Within r2SCAN meta-GGA, orthorhombic MoRh2Zn2 [Cmmm, #65] is found to have a mean atomic volume of 14.6 Å³ per atom.